Calculated properties

Compound	Symmetry	Case	Method	Result
alpha-Al2O3	-	Hf–Hf defect pair (Hf_Al–Hf_Al), q = -1, S = 1/2, approximately Ci symmetry	DD-PBE0 on HSE06 geometries	net spin on all the Al atoms 0.04 electrons; net spin on all the Hf atoms 0.63 electrons; net spin on all the O atoms 0.33 electrons
wurtzite AlN	P63mc	Ta incorporated on the Al sublattice, charge q = 0, electron spin 1, symmetry ≈ C_3v	r²SCAN on HSE06 geometries	net spin on all the Al atoms 0.26 electrons; net spin on all the N atoms 0.47 electrons; net spin on all the Ta atoms 1.27 electrons